Calculated properties

crystal; space group; system; functional; result
Au; -; (311) film, about 12 Å thick; PBEsol; E_vac − EF 5.14 eV
CdGeI4; Pm; sheet, 1 layer; PBE+D3(BJ); VBM depth below vacuum 5.88 eV
Ru2ZnSi; P4/mmm, no. 123; -; PET-OMat-S (machine-learned potential); mean atomic volume 13.2 Å^3/atom
TiCl3; -; Pb substituting for Ti in a sheet, 1 in 8; PBE; electron affinity χ 5.32 eV
WMoSe4; C2/m; sheet, 2 layers; PBE+D3(BJ); cleaving energy 0.60 J/m²
Ti6CN5; P-1; B substituting for N (site 1 of 3), 1 in 10; LDA; density of electronic states g(E) within roughly 0.4 eV on either side of the Fermi level 0.360 states/eV per atom
(010)-oriented brookite titanium dioxide surface; Pbca, no. 61; 4.6 Å thick film; PBE; "avg. NN distance rNN 1.829 angstrom; film thickness (nucleus to nucleus) 3.969 angstrom; shortest nearest-neighbor distance 1.815 angstrom"
SrAl2Si2; P-3m1, no. 164; -; LDA; density of electronic states g(E) within roughly 0.4 eV on either side of the Fermi level 0.158 states/eV per atom